Computed values

crystal	symmetry	theory	result
Hf6PtAl2	#189	DFT (r2SCAN)	electron occupation of the 5d subshell per hafnium atom 3.0; centroid of the occupied Hf 5d PDOS (EF = 0) -1.73 eV; electron occupation of the 5d subshell per platinum atom 8.7; centroid of the occupied Pt 5d PDOS (EF = 0) -4.56 eV; electron occupation of the 3p subshell per aluminum atom 2.4; centroid of the occupied Al 3p PDOS (EF = 0) -2.31 eV
Nb6Mo5Co	#71	DFT (r2SCAN)	electron occupation of the 4d subshell per niobium atom 4.2; centroid of the occupied Nb 4d PDOS (EF = 0) -2.27 eV; electron occupation of the 4d subshell per molybdenum atom 5.3; centroid of the occupied Mo 4d PDOS (EF = 0) -2.12 eV; electron occupation of the 3d subshell per cobalt atom 7.7; centroid of the occupied Co 3d PDOS (EF = 0) -2.36 eV
Cu2C5NH4SBr	Pc	DFT (r2SCAN)	electron occupation of the 2p subshell per carbon atom 2.6; carbon 2p band centre (filled states only, valence band top at zero) -6.29 eV; electron occupation of the 3p subshell per sulfur atom 4.5; sulfur 3p band centre (filled states only, valence band top at zero) -4.73 eV; electron occupation of the 4p subshell per bromine atom 5.6; bromine 4p band centre (filled states only, valence band top at zero) -3.60 eV
Zr4C2BiS	#187	DFT (r2SCAN)	electron occupation of the 4d subshell per zirconium atom 3.0; centroid of the occupied Zr 4d PDOS (EF = 0) -3.23 eV; electron occupation of the 2p subshell per carbon atom 3.3; centroid of the occupied C 2p PDOS (EF = 0) -3.53 eV; electron occupation of the 6s subshell per bismuth atom 1.7; centroid of the occupied Bi 6s PDOS (EF = 0) -11.69 eV
CrRh2Pt	#119	DFT (r2SCAN)	electron occupation of the 3d subshell per chromium atom 4.9; centroid of the occupied Cr 3d PDOS (EF = 0) -2.11 eV; electron occupation of the 4d subshell per rhodium atom 8.2; centroid of the occupied Rh 4d PDOS (EF = 0) -2.91 eV; electron occupation of the 5d subshell per platinum atom 8.8; centroid of the occupied Pt 5d PDOS (EF = 0) -4.03 eV
Cs2HgPuBr6	#59	r2SCAN+U	electron occupation of the 5p subshell per cesium atom 6.0; cesium 5p band centre (filled states only, valence band top at zero) -7.64 eV; electron occupation of the 5d subshell per mercury atom 10; mercury 5d band centre (filled states only, valence band top at zero) -4.15 eV; electron occupation of the 6d subshell per plutonium atom 2.3; electron occupation of the 5f subshell per plutonium atom 4.9
Ba2SeCl2	#164	r2SCAN+rVV10	electron occupation of the 5p subshell per barium atom 6.0; barium 5p band centre (filled states only, valence band top at zero) -11.63 eV; electron occupation of the 4p subshell per selenium atom 5.5; selenium 4p band centre (filled states only, valence band top at zero) -0.20 eV; electron occupation of the 3p subshell per chlorine atom 5.8; chlorine 3p band centre (filled states only, valence band top at zero) -2.58 eV
Li6CrCl8	#139	r2SCAN+U	electron occupation of the 3d subshell per chromium atom 4.6; chromium 3d band centre (filled states only, valence band top at zero) -2.32 eV; electron occupation of the 3p subshell per chlorine atom 5.7; chlorine 3p band centre (filled states only, valence band top at zero) -4.18 eV